Simulation summary

crystal	symmetry	functional	calculated band gap Eg [eV]
Li2CP2	No. 139	AM05	0.95
Cu2CoSn	No. 216	SCAN	0.00